Formula; Theory; Remark; Result
Fm-3m Ir(100) on Pnma SrZrO3(101), fit 2; r2SCAN+rVV10; this method failed a lab check: work of separation; work of interfacial separation 1.90 J m-2
I4/mmm CaO2(001) on Fm-3m PbS(100); r2SCAN+rVV10; -; "work of interfacial separation 0.417 J m-2; d_min (film–substrate) 2.94 Å; potential step due to the interface dipole -0.186 eV"
cubic CdS (111)A/InSe (0001) [P6₃/mmc] stack; r2SCAN+rVV10; -; "work of interfacial separation 0.369 J m-2; d_min (film–substrate) 3.06 Å; potential step due to the interface dipole 0.421 eV"
rhombohedral Sb₂Te₃ (0001)/triclinic HfZrO₄ (001) [baddeleyite (001)] stack; r2SCAN+rVV10; -; "work of interfacial separation 0.378 J m-2; d_min (film–substrate) 2.96 Å; potential step due to the interface dipole -0.458 eV"
cubic SrF₂ (110)/tetragonal InGaAs₂ (100) [zincblende (110)] stack, fit 3; r2SCAN+rVV10; -; "work of interfacial separation 0.385 J m-2; d_min (film–substrate) 2.12 Å; potential step due to the interface dipole -1.81 eV"
P-6m2 WC(11-20) on R-3c CaCO3(0001); r2SCAN+rVV10; this method failed a lab check: work of separation; work of interfacial separation 1.34 J m-2
t-HfO₂ (001)/monoclinic HfZrO₄ (001) [ferroelectric hafnia (100)] stack; r2SCAN+rVV10; -; "work of interfacial separation 3.67 J m-2; d_min (film–substrate) 2.13 Å; potential step due to the interface dipole 0.0415 eV"
P4/mmm BaNb4O6(001) on R-3m Bi(01-12); r2SCAN+rVV10; -; "work of interfacial separation 0.744 J m-2; d_min (film–substrate) 3.11 Å; ΔΦ (BaNb₄O₆ relative to Bi) -0.913 eV"